{"formula": "triclinic Pd₈AuSn₂", "sg": "P1̄", "case": "Al substitutional on Sn (Al_Sn), substitution level 1/6", "xc": "PBEsol", "substitution energy E_sub [eV]": -0.7}
{"formula": "rhombohedral Cs₃K₃TeS₂Se₃", "sg": "R3", "xc": "PBEsol", "transverse elastic wave velocity in the polycrystal [km s⁻¹]": 1.455, "Debye characteristic temperature from elastic data [K]": 143.4}
{"formula": "tetragonal CoNiAgAl₃", "sg": "I4/mmm", "xc": "AM05", "electronic density of states near the Fermi level (within about 0.4 eV) [states/eV per atom]": 0.503, "excess enthalpy over a mechanical mixture of P4/mmm Co₂AgAl₃ and P4/mmm Ni₂AgAl₃ [meV per atom]": 14.08}
{"formula": "tetragonal La₂Pd₄Al₃Si", "sg": "P4̄m2", "case": "neutral Pd-site vacancy (V_Pd) (site 1 of 3), 30-atom host supercell, chemical potentials taken from the elemental phases", "xc": "r²SCAN", "formation energy [eV]": 2.0}
{"formula": "orthorhombic CsRb₃Cd₂Sn₂Te₈", "sg": "P222", "xc": "HSE06", "computed electronic band gap [eV]": 1.7}
{"formula": "tetragonal SrScPd₂Al", "sg": "I4̄m2", "case": "neutral O in an interstitial position (Oᵢ), 25-atom host supercell, chemical potentials taken from the elemental phases", "xc": "SevenNet-0 (machine-learned potential)", "formation energy [eV]": -3.1}
{"formula": "hexagonal UPt₂Sn", "sg": "P6₃/mmc", "xc": "WC", "electronic density of states near the Fermi level (within about 0.2 eV) [states/eV per atom]": 1.566, "spin polarization ratio near the Fermi energy [%]": 42.85, "highest spin moment of any atom [μ_B]": 1.152}
{"formula": "trigonal IrSn", "sg": "P3̄m1", "case": "Ni substitutional on Sn (Ni_Sn), substitution level 1/18", "xc": "SOGGA", "electronic density of states near the Fermi level (within about 0.4 eV) [states/eV per atom]": 0.570}
{"formula": "tetragonal MgBePb₂As₄", "sg": "I4̄", "xc": "r²SCAN", "cell volume per atom [Å^3/atom]": 26}
{"formula": "YSc2Al", "sg": "P4mm", "case": "Pb substituting for Al, 1 in 8", "xc": "HSE03", "electronic density of states near the Fermi level (within about 0.4 eV) [states/eV per atom]": 1.012}
{"formula": "Rb2CrF5", "sg": "P4/mmm", "xc": "HSE06", "computed max. energy gap near E_F [eV]": 5.133, "computed energy gap between occupied and unoccupied states [eV]": 5.133, "highest spin moment of any atom [μ_B]": 2.559}
{"formula": "tetragonal TiGaAl", "sg": "I4₁/amd", "case": "neutral Al-site vacancy (V_Al), periodic cell with 24 atoms", "xc": "r²SCAN", "electronic density of states near the Fermi level (within about 0.4 eV) [states/eV per atom]": 0.467}